DFT results

DFT (r2SCAN) gives a (112̄0) thin film of magnesium cyanamide (~8 Å thick, outermost Mg replaced by Cd) an IP of 5.20 eV.
DFT (r2SCAN) predicts that Pb substituting for Mo in Zn2Mo3O8 (P63mc) (1 in 6) (remark: doubtful: the cells may differ in a second way, such as a distortion that only some of them made, so their differences needn't come from the stated change) has a relative change in volume per atom of 2.249 %.
DFT (r2SCAN) predicts that Ti₄Co₇Ge₆ (No. 229) has a mean density of states in a window of roughly ±0.4 eV centred on E_F of 0.727 states/eV per atom.
DFT (PBEsol) gives Y₂Ni₂Se (No. 166) a wavenumber of the lowest-lying optical phonon at the Brillouin zone centre (negative if imaginary) of 93.47 1/cm.
hybrid DFT (HSE06) gives v(Li)[0] in Na₂LiRhH₆ (No. 225) (40-atom host supercell) (remark: doubtful) a cell spin magnetic moment of 0.495 μB and a maximum local spin moment of 0.044 μB.
hybrid DFT (HSE06) gives tristrontium dibismuthide (No. 148) a computed gap between the highest occupied and lowest unoccupied levels of 0.103 eV.
hybrid DFT (HSE06) predicts that indium sulfide (100) (No. 11) (12.4-Å-thick slab) (remark: doubtful: it includes the strain energy of another functional's geometry) has a surface energy per unit area of 0.31 J m⁻².
hybrid DFT (HSE06) gives Sc₆O₅ (010) (No. 12) (4.7-Å-thick slab) a mean density of states in a window of roughly ±0.2 eV centred on E_F of 0.420 states/eV per atom.
DFT (PBEsol) gives Sc(Sn) in cubic barium stannate (1/8 substitution) (remark: doubtful) a cell spin magnetic moment of 0.273 μB and a maximum local spin moment of 0.024 μB.
rev-vdW-DF2 predicts that Zr(Hf) (4-fold site) in Hf₆PdAs₂ (No. 157) (1/18 substitution) has a mean density of states in a window of roughly ±0.4 eV centred on E_F of 0.630 states/eV per atom.
DFT (PBEsol) predicts that Cd substituting for Mg in MgTiGa2 (P4/mmm) (1 in 8) has a substitutional energy of 0.31 eV.
DFT (PBEsol) gives v(P)[0] (site 3 of 4) in CdAl₄P₄Se (No. 160) (40-atom cell, μ_i = μ_i(pure element)) a defect formation enthalpy ΔH_f of 3.99 eV.